According to r²SCAN, Al2Co7Y3 (#166) has a D(EF) of 0.62 per eV per atom.
At the r²SCAN level, WHo6O12 (#148) shows a splitting of the top two valence bands of 0.00 eV.
According to r2SCAN+rVV10 shifted to the HSE06 gap, C34H30N4O2 (#2) has a static index of refraction (electronic only) of 1.80, an electronic dielectric constant of 3.23, an index of refraction at 589 nm of 1.85, a Δn (long-wavelength limit) of 0.145, a 589 nm birefringence of 0.162 and an Abbe value of 22.
According to r2SCAN+rVV10, C2H8CdCl2N4S2 (#31) has a hole effective mass along the c axis of 1.5 m₀, a m*h,b of 4.3 m₀ and a m*h,a of 5.3 m₀.
According to r2SCAN+U+rVV10, hohmannite (Fe2O(SO4)2·8H2O) (P-1) has a log-log slope of magnetic moment versus volume of 0.02 and a K of 33.9 GPa.
At the r²SCAN level, Pd14VNb (#123) shows a V–Pd nearest-neighbor distance of 2.71 Å, a Nb–Pd nearest-neighbor distance of 2.72 Å and a nearest-neighbour spacing d(Pd–Pd) of 2.72 Å.
At the r²SCAN level, Nb15Hf (#221) shows an unscreened Drude plasma frequency ħω_p of 7.48 eV, a ħω of the lowest plasmon of 10.44 eV, a −Re(ε)/Im(ε) at a wavelength of 633 nm of 0.24, an opaque-surface solar absorptance α_sol of 30 %, a VLT (10 nm film) of 25 % and an average interband ε₂ between 800 and 2500 nm of 17.
At the r²SCAN level, tau1-Al3Fe3Si2 shows an elastic constant C24 of 30.0 GPa, an elastic constant C25 of -29.4 GPa, an elastic constant C26 of 6.4 GPa, an elastic constant C34 of -6.1 GPa, an elastic constant C35 of -4.9 GPa and an elastic constant C36 of 2.3 GPa.